Computed values

Formula & Space group & Case & Theory & Remark & Result \\
\hline
Zn3CuS4 & P-43m & - & PET-OMAD-S (machine-learned potential) & - & formation energy per atom -0.62 eV per atom \\
V3Ir5 & Amm2 & Rh substituting for Ir (site 2 of 3), 1 in 20 & HISS & doubtful: the cells may be in different spin or electronic states, so their differences needn't come from the stated change & density of states within about 0.4 eV of the Fermi energy 0.454 states/eV per atom \\
cobalt gallium germanide (CoGaGe) & P4/nmm, no. 129 & - & SevenNet-0 (machine-learned potential) & - & polycrystalline shear modulus in the Voigt-Reuss-Hill approximation 33.31 GPa; polycrystalline Young's modulus (Hill) 91.69 GPa; C11 147.8 GPa; C12 89.36 GPa; C13 109.5 GPa; C33 246.4 GPa \\
B$_2$AsP & P$\bar{4}$m2, no. 115 & - & r²SCAN+rVV10 & - & calculated maximum bandgap in the neighbourhood of the Fermi energy 1.256 eV; calculated energy separation between the highest filled and lowest empty states 1.256 eV \\
orthorhombic-I ZrO$_2$(010) slab & - & film thickness 15.1 Å & HSE06 & - & average nearest-neighbor distance 2.070 Å; film thickness t from the outermost nuclear positions 14.30 Å; closest atom–atom distance 1.968 Å \\
beryllium cadmium selenide (BeCdSe$_2$) & Pmn2$_1$, no. 31 & (100) facet, film thickness 5.8 Å & WC & - & calculated band gap 2.22 eV \\
manganese boride (MnB$_2$) & P6/mmm, no. 191 & N substitutional on B (NB), substituted fraction x = 1/16 & PET-OMat-S (machine-learned potential) & - & substitution energy E$_{sub}$ 1.98 eV \\
α-MoB$_2$ & P6/mmm, no. 191 & Se substitutional on B (SeB), substituted fraction x = 1/16 & r2SCAN & - & density of states within about 0.4 eV of the Fermi energy 0.504 states/eV per atom \\
Pb3CdTe4 & Cmmm & Tl substituting for Pb (site 2 of 2), 1 in 12 & optB88-vdW & doubtful: it includes the strain energy of another functional's geometry & substitution energy E$_{sub}$ 0.40 eV \\
vanadium platinum boride (VPtB) & Cmcm, no. 63 & - & r²SCAN+SOC & doubtful: it includes the strain energy of another functional's geometry & formation energy per atom -0.66 eV per atom \\
gold indium antimonide (Au$_4$In$_3$Sb$_3$) & P3m1, no. 156 & (11$\bar{2}$0) facet, film thickness 4.6 Å & HSE06 & - & density of states within about 0.2 eV of the Fermi energy 0.403 states/eV per atom \\
Mn2Fe3Ni2 & C2/m & - & PBEsol & not the ground state; doubtful & atomic volume 10.2 Å³/atom \\
SrSb$_2$O$_6$ & C2/m, no. 12 & - & PET-OMAD-S+D3(BJ) (machine-learned potential) & - & polycrystalline shear modulus in the Voigt-Reuss-Hill approximation 43.85 GPa; polycrystalline Young's modulus (Hill) 112.9 GPa; Poisson's ratio (Hill) 0.287; longitudinal wave speed c$_L$ in a polycrystal 5.241 km s⁻¹; transverse acoustic velocity v$_T$ in polycrystalline form 2.865 km s⁻¹; Debye temperature from elastic constants 387.8 K \\
FeCo$_3$Ni$_8$ intermetallic & P$\bar{3}$1m, no. 162 & (10$\bar{1}$0) facet, film thickness 11.0 Å & HSEsol & - & calculated band gap 0.00 eV \\
Zr6GeBi2 & P-62m & - & PET-OMat-S (machine-learned potential) & - & C44 53.51 GPa; Poisson's ratio (Hill) 0.303; longitudinal wave speed c$_L$ in a polycrystal 4.382 km s⁻¹; transverse acoustic velocity v$_T$ in polycrystalline form 2.329 km s⁻¹; Debye temperature from elastic constants 272.8 K \\
iron oxide (Fe$_{10}$O$_{11}$) & P$\bar{1}$, no. 2 & Os substitutional on Fe (OsFe) (site 3 of 5), substituted fraction x = 1/20 & r2SCAN & not the ground state & substitution energy E$_{sub}$ 3.39 eV \\
HfZr4NbN6 & P3m1 & neutral N vacancy (site 1 of 6), 36-atom cell, from the pure elements & rMS-RPBEl & doubtful: it includes the strain energy of another functional's geometry & E$_f$ 2.88 eV \\
KGaPo2 & I4/mcm & - & revPBE0 & - & calculated maximum bandgap in the neighbourhood of the Fermi energy 1.845 eV; calculated energy separation between the highest filled and lowest empty states 1.845 eV \\
titanium molybdenum silicide (TiMo$_2$Si$_6$) & C222, no. 21 & - & r2SCAN & - & formation energy per atom -0.47 eV per atom \\
barium lead calcium telluride (Ba$_3$PbCa$_4$Te$_8$) & I4/mmm, no. 139 & - & WC & - & directional harmonic mean hole mass ⟨1/m$_h$*⟩⁻¹ 0.384 m_0 \\
platinum silver selenide (Pt$_2$AgSe$_4$) & I4$_1$/amd, no. 141 & - & SOGGA & - & density of states within about 0.4 eV of the Fermi energy 0.444 states/eV per atom \\
CaAuAl$_2$ intermetallic & Cmcm, no. 63 & - & HSEsol & - & calculated band gap 0.00 eV \\
Mg2Au4Sn & C2/m & Ag substituting for Au (next to 8 Au and 6 Mg), 1 in 24 & HSE06 & - & substitution energy E$_{sub}$ 0.08 eV \\
Sr2MnO3Cl & P4/nmm & (100) surface, 7.7 Å film & LDA & - & largest single-site spin moment (m$_{max}$) 3.587 μ_B \\
ScGa2AlN4 & Cmmm & Fe substituting for Ga, 1 in 8 & HSE06 & doubtful: it includes the strain energy of another functional's geometry & substitution energy E$_{sub}$ 0.17 eV \\
Bi$_2$Ba$_2$O$_2$Se$_3$ & C2/m, no. 12 & - & BEEF-vdW & - & calculated maximum bandgap in the neighbourhood of the Fermi energy 1.462 eV; calculated energy separation between the highest filled and lowest empty states 1.462 eV \\
magnesium tantalum nitride (Mg$_2$TaN$_3$) & C2/c, no. 15 & - & HLE16 & - & calculated maximum bandgap in the neighbourhood of the Fermi energy 1.812 eV; calculated energy separation between the highest filled and lowest empty states 1.812 eV \\
TiNb intermetallic & I4/mmm, no. 139 & (110) facet, film thickness 14.7 Å & vdW-DF2 & - & density of states within about 0.2 eV of the Fermi energy 1.648 states/eV per atom \\
Sn$_6$Si$_5$C & Cm, no. 8 & - & LDA & - & density of states within about 0.4 eV of the Fermi energy 0.159 states/eV per atom \\
Fe2Pt3Ni & P4/mmm & (110) surface, 3.8 Å film & HSEsol & - & calculated band gap 0.00 eV \\
WAl & - & (001) film, about 12 Å thick ({100} on the underlying cubic axes), with Si for the outermost Al & mTASK & - & WF 4.18 eV \\
Bi$_2$Sb$_2$S$_3$Te$_3$ & P2/m, no. 10 & - & r²SCAN+D4 & - & formation energy per atom -0.27 eV per atom \\